Computed values

[r²SCAN] YSc4O (space group Cmcm): incompressibility = 67 GPa
[r²SCAN+rVV10] WSn3O6 (space group C2/c): shear modulus μ = 19 GPa, elastic modulus (E) = 49 GPa
[r²SCAN] defect chalcopyrite Al2CdTe4 (space group I-4): mass density = 4.85 g/cm3, ΔE vs. competing phases = -22 meV per atom, atomization energy per atom = 3.06 eV per atom [expt.: density = 5.1 g/cm³ (defect chalcopyrite, structure assignment uncertain)]
[r²SCAN with the coupling to phonons] ScLaSi3 (space group Cmcm): Sommerfeld coefficient γ (r2SCAN, SOC-corrected where applicable) = 6.29 mJ/(mol K²)
[HSE] Ba9Nb2OCN10 (space group P-1): calculated VBM–CBM gap = 2.77 eV
[r²SCAN] Ti3Si (space group P63/mmc): current spin polarisation (positive for majority spin) = 0.00 %, minimum plasma frequency over all directions = 2.51 eV, maximum plasma frequency over all directions = 3.38 eV, resistivity–mean free path product = 15.9 10⁻¹⁶ Ω m², ρ × λ (best axis) = 11.7 10⁻¹⁶ Ω m², ρλ figure of merit along the least favorable axis = 19.3 10⁻¹⁶ Ω m²
[HSE] double perovskite OsLa2LiO6: calculated minimum direct energy gap = 2.40 eV
[r²SCAN] SrCa2CdO4 (space group Cmmm): κph,a (300 K, r2SCAN BTE) = 7.73 W/(m·K), lattice thermal conductivity along the b axis at 300 K (BTE, r2SCAN) = 6.54 W/(m·K), phonon thermal conductivity along the c axis at 300 K from r2SCAN Boltzmann transport calculations = 9.04 W/(m·K), r2SCAN BTE mean free path Λ50 at 50% thermal conductivity accumulation at 300 K = 52.0 nm, direction-averaged phonon thermal conductivity of the isotopically pure crystal at 300 K from the Boltzmann transport equation with r2SCAN = 7.85 W/(m·K), four-phonon contribution to the total scattering rate of heat-carrying phonons at 300 K (r2SCAN) = 12 %
[r²SCAN] Ga4Ca3 (space group Immm): incompressibility = 39 GPa
[r²SCAN+rVV10] FeBaF4 (space group Cmc2_1), (0 4 1) surface plane (remark: may be polar): surface energy = 0.62 J m⁻²
[HSE06 with independent particles, at long wavelengths] stannite ZnCu2SiTe4: long-wavelength birefringence in the independent-particle approximation with HSE06 bands = 0.092, static refractive index (HSE06, independent-particle approximation) = 2.96
[r²SCAN] Pb5Tl7 (space group Pmm2): mass density = 11.13 g/cm3, ΔE vs. competing phases = 9 meV per atom, atomization energy per atom = 2.40 eV per atom, Fermi-level density of states = 0.42 per eV per atom
[HSE] ScAgBaTe3 (space group Cmcm): calculated minimum direct energy gap = 1.40 eV
[GGA-PBEsol] Sc3SbTe2 (space group P-3m1): lowest principal resistivity ρ_min at 300 K (phonon scattering only) = 36.66 micro-ohm cm, resistivity anisotropy ρ_max/ρ_min = 1.12, phonon contribution to the electrical resistivity at 77 K (Ziman formula) = 7.46 micro-ohm cm, phonon-limited TCR at 300 K = 0.351 % per K, τ_Drude(300 K) = 6.3 fs, unscreened plasma energy ħω_p calculated with the PBEsol functional = 4.42 eV
[r²SCAN] Nb3GaO9 (space group Pmc2_1): volume = 12.1 A^3/atom
[r²SCAN] Zr2Ni12P7 (space group P-6): mass density = 7.43 g/cm3, ΔE vs. competing phases = 2 meV per atom, atomization energy per atom = 5.10 eV per atom, Fermi-level density of states = 0.35 per eV per atom